* cubic caesium hexafluorogermanate (Fm-3m): DFT-PBEsol lattice constant a 8.926 Å, volumetric mass density 4.226 g/cc, average nearest-neighbor distance ⟨d_NN⟩ 2.124 Å [observed: a = 9.021 Å (I1_1), density = 4.1 g/cm³ (I1_1)]